First-principles data

compound; symmetry; case; functional; result
Zr₂Ti₂NbN₅; Immm; at 8 gigapascals; GGA-PBEsol; N(E) within ~0.2 eV of EF 0.389 states/eV per atom
Fe₂SbPSe₆; -; freestanding sheet, in the Mn₂SbPSe₆ lattice; GGA-PBE; "N(E) within ~0.2 eV of EF 0.755 states/eV per atom; spin polarisation of the electronic states near the Fermi level -81.79 %; largest atomic spin magnetic moment 0.892 μ_B"